| crystal | space group | system | functional | energy relative to the R3 order with 54% unlike pairs [meV/atom] |
|---|---|---|---|---|
| indium gallium aluminum oxide InGa₂AlO₆ | R3, No. 146 | R3 chemical order, 46% hetero-pairs | MACE-MPA-0+D3(BJ) (machine-learned potential) | 10.33 |